Calculated properties

When AlB2InN4 [No. 82] is calculated with DFT-PBEsol, the direction-averaged hole mass mh (harmonic mean) is 1.202 m_0, the Hill-averaged shear modulus GH is 147.6 GPa, the Young's modulus E in the Hill approximation is 369.4 GPa, the elastic stiffness c11 is 451.0 GPa and the elastic stiffness c12 is 153.3 GPa.